At the PBEsol on HSE06 geometries level, a vacancy on the La sublattice next to Si replacing La (V_La–Si_La) in A-type lanthanum(III) oxide (charge -1, spin 1/2, about C1 symmetry, nucleus: La with 7 O at 2.35 to 2.99 Å, 4.15 Å from the atom with the most spin) (remark: this charge is never the stable one; the isotropic part lacks core polarization) shows a ¹³⁹La isotropic hyperfine coupling constant of -1.30 MHz and an axial component T of the ¹³⁹La A-tensor (A∥ = a_iso + 2T) of 4.50 MHz.